{"compound": "tetragonal CaPb4Te5", "space_group": "I4/m", "system": "temperature: 600, bands: hse06, carriers: holes, doping: 19", "method": "phonons at Γ and the response to a field (r2SCAN+rVV10)", "static permittivity, as AMSET was given it": 97.6, "polar phonon's effective energy [meV]": 15}
{"compound": "rhombohedral CdGe6Te7", "space_group": "R3", "system": "temperature: 600, bands: hse06, carriers: holes, doping: 19", "method": "phonons at Γ and the response to a field (r2SCAN+rVV10)", "static permittivity, as AMSET was given it": 88.2, "polar phonon's effective energy [meV]": 17}